* alpha-cristobalite silica [#92]: HSEsol computed band gap 7.6 eV; vs experimental value: SiO2 (phase not stated): band gap 9.0 eV (300 K)